Computed values

At the PET-OMat-S (machine-learned potential) level, ordered Ge0.2Si0.8C (space group I-4m2, tetragonal) (ε_biax = +1.6% in the (001) plane) shows a volume of 11.0 Å³ per atom.
At the DFT-PBE level, ordered Sc0.75In0.25N (space group R-3m, rhombohedral) (ε_biax = +0.8% in the (0001) plane) shows a mean electron mass of 0.44 electron masses.
At the PBE0@PBE level, a two-dimensional crystal of Bi4O3Se3 shows an electron affinity of 4.63 eV.
According to optB86b-vdW, platinum cobalt nickel silicide (PtCoNiSi6) (space group P3m1, trigonal) (pressurized to 4.5 GPa) has a theoretical band gap of 0.00 eV.
According to DFT-PBE, Hf4TiCN4 (space group R3m) (-0.75% uniaxial strain along [11-20]) has a volume of 11.4 Å³ per atom.
At the DFT-PBE level, ordered In0.5Ga0.5N (space group Pmn21, orthorhombic) (ε_biax = +2% in the (001) plane) (remark: doubtful: the gap is so narrow that the bands may be inverted) shows a mean electron mass of 0.04 electron masses.
According to DFT (LDA), yttrium boride (YB6) (space group Pm-3m, cubic) (remark: without LO-TO splitting) has a top optical phonon of 1386 cm⁻¹.
According to r²SCAN+D3(BJ), AsI3 (space group R-3, rhombohedral) (pressurized to 2 GPa) has a lowest optical phonon at the zone centre (negative if imaginary) of 49.63 cm⁻¹.
At the DFT-PBEsol level, Zn5SSe2Te2 (space group Imm2, orthorhombic) shows a volume of 23.9 Å³ per atom.
According to MACE-MPA-0 (machine-learned potential), AuLi7O4 (space group R-3m) (at 16 GPa) has a volume of 10.5 Å³ per atom.
At the DFT (LDA) level, TiMoS3Se (space group P3m1, trigonal) (remark: doubtful) shows a density of states within about 0.2 eV of the Fermi level of 0.277 states/eV per atom.
According to rev-vdW-DF2, Ge4SnC3 (space group P3m1, trigonal) (+1.5% equibiaxial strain in (0001), other strain components zero) has a density of states within about 0.2 eV of the Fermi level of 0.214 states/eV per atom.